pristine Co(0001), reaction [C4H7O]* + Ru(tmm)(CO)3 → [C4H7O]Ru(tmm)(CO)2* + CO (Ru(tmm)(CO)3 = tricarbonyl(trimethylenemethane)ruthenium) at a full inhibitor layer of butanal (bound by butanal → C4H7O* + ½ H2; 6.1 per nm²), lateral cell area: 1.47 nm² by optB88-vdW//r2SCAN+rVV10 (remark: not checked against measurements; from a constrained structure, not a true saddle) -> transition-state energy (relative to the separated reactants) 5.83 eV, activation barrier (from the adsorbed state) 6.34 eV
amorphous Al₂O₃ with 7.2 OH/nm², reaction O-H* + MoO2(acac)2 → O-MoO2(acac)* + Hacac (MoO2(acac)2 = bis(acetylacetonato)dioxomolybdenum) at a full inhibitor layer of acetic acid (bound by AcOH + OH* → C2H3O2* + H2O; 5.4 per nm²), lateral cell area 1.11 nm², under 10 Pa of gas by transition-state theory on rev-vdW-DF2//r2SCAN+rVV10 (remark: not checked against measurements; one patch of a glass that a learned potential made; the inhibitors move aside, over an unknown barrier; the reference layer relaxed to a lower form; the slab has a lower form; with estimated vibrations) -> log10 of the reverse rate constant in s⁻¹ (250 °C) 3.3, log10 of the reaction probability per collision (250 °C) -28.1
amorphous HfO2 with 6.7 OH per nm², reaction O-H* + HfCpCl3 → O-Hf(C5H5)Cl2* + HCl (HfCpCl3 = trichloro(cyclopentadienyl)hafnium) at a full inhibitor layer of acetic acid (bound by AcOH + OH* → C2H3O2* + H2O; 6.7 per nm²), less one molecule per cell,, 1.19 nm² cell by rev-vdW-DF2//r2SCAN+rVV10 (remark: not checked against measurements; a surface atom is drawn up, over an unknown barrier; from a constrained structure, not a true saddle; one patch of a glass that a learned potential made) -> transition-state energy (relative to the separated reactants) 1.36 eV, activation barrier (from the adsorbed state) 2.31 eV, shift of the transition-state energy by the inhibitor (inhibited less uninhibited surface, each at its best site) 2.31 eV
pristine W(110), H2 adsorbed on a full inhibitor layer of CF3COOH (bound by CF3COOH → C2OF3* + O* + ½ H2; 3.4 per nm²), lateral cell area: 1.48 nm² by RPBE//r2SCAN+rVV10 (remark: r2SCAN+rVV10 missed its lab check on layers' densities and losses) -> molecular adsorption energy (negative if bound) 0.27 eV
(101) face of α-cristobalite (SiO₂) bearing 4.9 OCH₃ groups per square nanometer, reaction Mo(CO)6 → Mo(CO)5* + CO, lateral cell area 1.63 nm², under 10 Pa of gas by transition-state theory on r2SCAN+rVV10 (remark: this method missed its lab check on sticking probabilities; a lower, reacted state exists) -> log10 of the net rate per site in s⁻¹, ignoring competing reactions (150 °C) -10.8, log10 of the net rate per site in s⁻¹, ignoring competing reactions (250 °C) -8.8, log10 of the net rate per site in s⁻¹, ignoring competing reactions (350 °C) -7.4, log10 of the net rate per site in s⁻¹, ignoring competing reactions (450 °C) -6.4
F-terminated TiN(111) (a full F monolayer on the sites of the next N layer), MoO2Cl2 adsorbed, lateral cell area 0.93 nm², under 10 Pa of gas by transition-state theory on r2SCAN+rVV10 (remark: not checked against measurements; includes a rearrangement of the surface) -> log10 of the equilibrium fractional coverage by the intact molecule, ignoring reactions (250 °C) -7.2
Ge(100)-(2×1), with one H on each dimer atom, reaction B2H6 → B2H5* + H* (with further changes of bonds), 1.28 nm² cell, gas at 10 Pa by transition-state theory on r2SCAN+rVV10 (remark: this method missed its lab check on sticking probabilities; a lower path may exist; other bonds change too; the product can fall back, so it assumes a further step that takes 1 s; with estimated vibrations) -> log10 of the net rate per site in s⁻¹, ignoring competing reactions (150 °C) -32.4, log10 of the net rate per site in s⁻¹, ignoring competing reactions (250 °C) -27.1, log10 of the net rate per site in s⁻¹, ignoring competing reactions (350 °C) -24.6, log10 of the net rate per site in s⁻¹, ignoring competing reactions (450 °C) -22.8
β-phase Si₃N₄ (0001) facet with areal densities [Si-H] = 6.0 nm⁻² and [NH] = 6.0 nm⁻², reaction Si-H* + Hf(NMe2)4 → Si-NMe2* + HfH(NMe2)3 (Hf(NMe2)4 = tetrakis(dimethylamido)hafnium), lateral cell area: 1.50 nm² by ωB97M-V//r2SCAN+rVV10 (remark: not checked against measurements) -> reaction energy (from the separated reactants to the adsorbed products) -0.29 eV, reaction energy (from the separated reactants to the separated products) 0.14 eV, desorption energy of the gaseous product 0.43 eV
pristine Cu(111), reaction [C4H3S]* + Ru(tmm)(CO)3 → [C4H3S]Ru(tmm)(CO)2* + CO (Ru(tmm)(CO)3 = tricarbonyl(trimethylenemethane)ruthenium) at a full inhibitor layer of thiophene (bound by thiophene → C4H3S* + ½ H2; 4.7 per nm²), less one molecule per cell,, lateral cell area 1.48 nm², under 10 Pa of gas by transition-state theory on rev-vdW-DF2//r2SCAN+rVV10 (remark: not checked against measurements; the separated products may be too high; with estimated vibrations) -> Arrhenius activation energy of desorption of the gaseous product (250 °C) 0.37 eV, log10 of the rate constant of desorption of the gaseous product in s⁻¹ (250 °C) 10.9
clean NiAl (110) facet, reaction Ru(EtCp)2 → Ru(EtCp)* + EtCp* (Ru(EtCp)2 = bis(ethylcyclopentadienyl)ruthenium), lateral cell area: 0.92 nm² by optB88-vdW//r2SCAN+rVV10 (remark: not checked against measurements) -> reaction energy (from the separated reactants to the adsorbed products, with the surface annealed) -0.40 eV
(OH + H)/Si(100)-(2×1) (1 OH and 1 H per dimer, all OH on the same side of the row), reaction Si-H* + MoCl5 → Si-Cl* + MoHCl4, lateral cell area 1.18 nm², under 10 Pa of gas by transition-state theory on rev-vdW-DF2//r2SCAN+rVV10 (remark: this method missed its lab check on sticking probabilities; a lower path may exist; a lower, reacted state exists; includes a surface proton's move; with estimated vibrations) -> log10 of the net rate per site in s⁻¹, ignoring competing reactions (150 °C) -0.6, log10 of the net rate per site in s⁻¹, ignoring competing reactions (250 °C) 1.8, log10 of the net rate per site in s⁻¹, ignoring competing reactions (350 °C) 1.6, log10 of the net rate per site in s⁻¹, ignoring competing reactions (450 °C) 1.3
wurtzite CoO(0001) with 5.7 bridging OH per nm² (a model of cobalt's native oxide), reaction O-[C3H9Si]* + Hf(NMe2)4 → O-Hf(NMe2)3* + [C3H9Si]NMe2 (Hf(NMe2)4 = tetrakis(dimethylamido)hafnium) at a full inhibitor layer of (dimethylamino)trimethylsilane (bound by SiMe3(NMe2) + H* → SiC3H9* + C2H7N; 2.8 per nm²), 1.40 nm² cell by rev-vdW-DF2//r2SCAN+rVV10 (remark: not checked against measurements; other bonds change too; this method nearly closes the oxide's gap) -> reaction energy (from the separated reactants to the separated products) 0.32 eV